Simulation summary

DFT-r2SCAN predicts that In2GaAl3As6 (#8) has a volume of 25 Å³/atom.
DFT-PBEsol gives a (110)-oriented surface of Ta2W2Mo (#107) (9.1 Å thick film) a work function of 4.8 eV.
DFT-r2SCAN predicts that SnSi5 (#44) has a theoretical band gap of 0.5 eV.
PET-OMat-S (machine-learned potential) gives MgCd3Te4 (#160) a volume of 36 Å³/atom.
LAK gives a (110) film of PbSe (about 15 Å thick, with Sn for the outermost Pb) an ionization energy of 4.8 eV.
PET-OMat-S (machine-learned potential) predicts that Ga at the Sn position (GaSn) in CdZnSnO4 (#51) (1 out of 4) has a substitution energy of 1.3 eV.
PBE+D3(BJ) predicts that Cl at the Te position (ClTe) in Ga4TeSe3 (#156) (1 out of 4) (remark: doubtful) has a net spin moment of the cell of 0.223 μB and a largest spin moment on one atom of 0.017 μB.
revTPSS gives a (100)-oriented surface of In2GaAs3 (#119) (8.4 Å thick film) (remark: doubtful: it includes the strain energy of another functional's geometry) a surface energy of 0.5 J/m2.
TPSS predicts that Cl at the Se position (ClSe) in Mg4TeSe3 (#215) (1 out of 12) (remark: doubtful: the moment doesn't fit the electron count, so bands are partly filled on this k-mesh) has a net spin moment of the cell of 0.750 μB and a largest spin moment on one atom of 0.015 μB.
DFT-r2SCAN predicts that a neutral As-site vacancy (VAs) in Ni2PAs (#12) (supercell size: 32 atoms) has a density of states within about 0.4 eV of the Fermi level of 0.461 states/eV per atom.
DFT-PBE gives GeCSi14 (#6) a volume of 19 Å³/atom.
DFT-PBEsol gives Co3Pd (Imm2) a volume of 12 Å³/atom.
DFT-r2SCAN predicts that KMgBi (#129) has a formation energy of -0.6 eV/atom.
DFT-PBE gives InAl3O6 (#146) a mean electron effective mass of 0.38 m_e.
DFT-r2SCAN gives a (100)-oriented surface of W5Mo2 (#69) (6.4 Å thick film) (remark: doubtful) a density of states within about 0.2 eV of the Fermi level of 0.749 states/eV per atom.
r2SCAN+SOC predicts that Sb at the S position (SbS) (site 6 of 10) in a sheet of Hf2ZrNb2S10 (10% Sb doping) (remark: doubtful) has a work function of 5.5 eV.
HSE06@PBE predicts that a (100)-oriented surface of AgLiS (#63) (4.5 Å thick film) has a theoretical smallest direct gap of 3.538 eV.
PW91 predicts that beta-Mg2P2O7 (C2/m) has a theoretical widest gap near the Fermi level of 5.568 eV and a theoretical gap between filled and empty levels of 5.568 eV.
DFT-PBE gives the (100) surface of NbW (Cmmm) (4.8 Å film) (remark: doubtful: it includes the strain energy of another functional's geometry) a surface energy of 3.3 J/m2.
HSE06@PBE predicts that a neutral O-site vacancy (VO) (next to 1 Ge) in Hf2GeSiO8 (#82) (supercell size: 24 atoms) has a theoretical widest gap near the Fermi level of 4.466 eV and a theoretical gap between filled and empty levels of 4.466 eV.
DFT (LDA) predicts that a sheet of CuSnO2 (P4mm) (1 layer) (remark: doubtful) has a work function of 5.4 eV.
HSE06@PBE predicts that a (100)-cut slab of Mg2Ge3O8 (approximately 10 Å thick, indexed in the ordered unit cell, with Zn on the outermost Mg sites) has a theoretical band gap of 5.0 eV.
DFT-PBEsol predicts that the (11-20) surface of Cd2Hg2S3Se (P3m1) (10.7 Å film) has an ionization energy of 5.6 eV.
DFT-PBE gives P at the N position (PN) in δ′-dititanium nitride (#141) (1 out of 10) a substitution energy of 3.4 eV.